First-principles data

We ran DFT-r2SCAN on chalcopyrite CdSnAs2 (I-42d) and found that its lattice constant a is 6.146 Å, its lattice constant c is 12.03 Å, its density is 5.569 g/cm³, its mean distance to the nearest neighbour is 2.634 Å, its shortest distance from Cd to its first shell of neighbours is 2.659 Å and its longest distance from Cd to its first shell of neighbours is 2.659 Å. In experiments on CdSnAs2 (I-42d), a = 6.089, c = 11.925 Å (chalcopyrite, 298 K) and the density is 5.72 g/cm³ (chalcopyrite).
We ran DFT-PBEsol on BaSi7P10 (P1, no. 1) and found that its volume is 20.1 Å³ per atom.
We ran mTASK on C2H8IN (C2/m, no. 12) (at 3 GPa) and found that its mean electron mass is 0.81 electron masses.
We ran HSE06+D3(BJ) on Zr2VS4Se2 (P3m1, no. 156) (at 4 GPa) and found that its computed band gap is 0.00 eV.
We ran PET-OMat-S (machine-learned potential) on InPd4BiSb2 (Cm, no. 8) (Imm2 order) and found that its volume is 21.5 Å³ per atom.
We ran MACE-MPA-0 (machine-learned potential) on TiTaPt2AlCu3 (Pmm2, no. 25) and found that its volume is 14.5 Å³ per atom.
We ran DFT-PBEsol on HfPtGe (P-62m, no. 189) (remark: without LO-TO splitting) and found that its top optical phonon is 252 cm⁻¹.
When Ni2CuAl (P4/mmm, no. 123) is calculated with DFT-r2SCAN, the bulk modulus is 189 GPa.